cubic PbHfO3 (Pm-3m), started as Pmmm by GGA-PBE -> relative energy E_rel (reference: Pm-3m structure) -0.01 meV atom⁻¹